Calculated properties

DFT (r2SCAN) predicts that Mg2ZnN2 (I4/mmm) (+1% uniaxial strain along [100]) has a calculated minimum direct energy gap of 0.773 eV.
hybrid DFT (HSE06) gives chalcopyrite CuBSe2 (I-42d) (biaxially strained by -4.5% in the (100) plane, cell otherwise fixed) a calculated minimum direct energy gap of 2.003 eV, an E_strained − E_unstrained of 50.88 meV/atom and an average of the two in-plane principal stresses (tension taken as positive) of -11.77 GPa.
r2SCAN+rVV10 gives GeSb2S2Te2 (R3m) a formation energy from the elements of -0.18 eV atom⁻¹.
PET-OMat-S (machine-learned potential) predicts that Cu2CdSnSe3S (Cm) has a lowest Γ-point phonon frequency excluding acoustic modes (imaginary reported as negative) of 46.92 1/cm.
DFT-PBEsol gives ScGeSb (P4/nmm) a B_0 of 83 GPa.
MS-B86bl predicts that MgYZr2C (P4/mmm) has a volume per atom of 21.1 Å^3/atom.
rVV10 predicts that HfSeS (P3m1) has a volume per atom of 24.2 Å^3/atom.
DFT (r2SCAN) predicts that Ra2ZnSeO6 (Fm-3m) has a calculated electronic band gap of 0.00 eV.
DFT-PBEsol gives ZnSn (C2/m) an average distance from the Zn site to its 12 nearest neighbors of 3.178 Å.
DFT (r2SCAN) gives Si5CGe4 (R3m) a density of states within about 0.2 eV of the Fermi energy of 0.050 states/eV per atom.
HSE12s gives Lu3Pd6AgAu2 (C2/m) a volume per atom of 17.4 Å^3/atom.
DFT (LDA) predicts that MoNi2Ru (P4/mmm) has a volume per atom of 12.0 Å^3/atom.
HSE03 predicts that cerium oxyselenide (Ce2O2Se) (P-3m1) has a largest local spin magnetic moment μ_spin of 0.941 Bohr magnetons.
DFT-PBEsol gives YAl2CNO (R-3m) (remark: doubtful) an ε_s of 22.1.
DFT-PBEsol gives SrPt2Al (R-3m) a density of states within about 0.2 eV of the Fermi energy of 0.374 states/eV per atom, a Fermi velocity averaged over the Fermi surface of 6.241 10⁵ m/s, a Hill shear modulus of 32.85 GPa, an isotropic Young's modulus in the Voigt–Reuss–Hill (VRH) scheme of 85.63 GPa, a stiffness matrix element C11 of 142.2 GPa and a stiffness matrix element C12 of 56.37 GPa.
DFT-PBEsol gives Ti6AgSn (P-6m2) (remark: doubtful) a phonon-limited in-plane resistivity ρ_ab at 300 K of 112.2 μΩ cm, a c-axis resistivity due to electron-phonon scattering at 300 K of 180.4 μΩ cm, an electron-phonon mass enhancement parameter λ of 0.381 and an electronic mean free path ℓ at 300 K of 1.924 nm.
PBEsol+DMFT predicts that HfV3CN3 (Amm2) (keeping the HfNb3CN3 lattice) has a largest paramagnetic-state d-shell local moment at long times of 0.591 Bohr magnetons, a highest instantaneous on-site magnetic moment of the d electrons of 1.866 Bohr magnetons and a QP mass enhancement of 1.627.
rMS-RPBEl predicts that MoN2F4 (P-1) (uniaxial strain ∥ [100]: +1.6%, transverse dimensions constant) has a largest local spin magnetic moment μ_spin of 1.745 Bohr magnetons.
PET-OMat-S (machine-learned potential) predicts that GePb2SiC3Sn (P1) has a formation energy from the elements of 0.83 eV atom⁻¹.
rSCAN gives niobium digermanide (NbGe2) (I4/mmm) a density of states within about 0.2 eV of the Fermi energy of 0.295 states/eV per atom and a Fermi velocity averaged over the Fermi surface of 7.311 10⁵ m/s.
hybrid DFT (HSE06) predicts that RbScSe2 (P-3m1) has a calculated electronic band gap of 2.42 eV.
rigid-ion Morse (force field) predicts that zirconium(IV) oxide (ZrO2) (P4_2/nmc) (+2% [100] uniaxial strain) (remark: doubtful) has an E_strained − E_unstrained of 4.520 meV/atom and a σ_uniaxial (tensile > 0) of 6.458 GPa.
AM05 predicts that Ti4ZrRh (P4/mmm) (remark: doubtful: it includes the strain energy of another functional's geometry) has a formation energy from the elements of -0.28 eV atom⁻¹.
HSE12+SOC predicts that KCuI2 (I-42d) has a calculated electronic band gap of 3.13 eV.
rigid-ion Morse (force field) predicts that strontium orthogermanate (Sr2GeO4) (P2_1/m) (4 GPa) has a volume per atom of 15.4 Å^3/atom.
hybrid DFT (HSE06) predicts that SrCuFeB2 (I-4m2) (remark: doubtful) has a lowest Γ-point phonon frequency excluding acoustic modes (imaginary reported as negative) of 103.3 1/cm.
DFT (LDA) predicts that AlPbP (P3m1) has a density of states within about 0.2 eV of the Fermi energy of 0.445 states/eV per atom.
PBEsol+D3(BJ) predicts that InAlO3 (R3m) (+1% uniaxial strain along [11-20]) has an E_strained − E_unstrained of 0.647 meV/atom and a σ_uniaxial (tensile > 0) of 1.859 GPa.
When MgO (Fm-3m) is measured, the transverse speed of sound is 5.9974 km/s. When MgO (cubic, Fm-3m) is measured, the Debye temperature is 950 K (single crystal). When MgO (periclase, Fm-3m) is measured, the longitudinal speed of sound is 9.7 km/s (298 K, isotropic aggregate (VRH)). PET-OMAD-S (machine-learned potential) gives B3 magnesium monoxide an isotropic aggregate V_P of 8.136 km s⁻¹, a shear sound speed (polycrystalline) of 4.218 km s⁻¹ and a Θ_D (elastic) of 613.8 K.
PET-MAD-S 1.6 (machine-learned potential) predicts that Ta2WMo (P4mm) has a stiffness matrix element C44 of 84.67 GPa, a Poisson's ratio from the Hill-averaged bulk and shear moduli of 0.305, an isotropic aggregate V_P of 4.236 km s⁻¹, a shear sound speed (polycrystalline) of 2.243 km s⁻¹ and a Θ_D (elastic) of 290.9 K.
Experiment gives Al (Fm-3m) a band gap of 0 eV (a metal, no gap). PBEsol+SOC gives aluminium (Al) (P6/mmm) a calculated electronic band gap of 0.00 eV.
DFT-PBEsol gives Zr2TiVN4 (P3m1) a formation energy from the elements of -1.58 eV atom⁻¹.